Calculated properties

- Al5 Co2 Ni2 Rh1 in Amm2: DFT (PBEsol) volume per atom 11.9 Å3/atom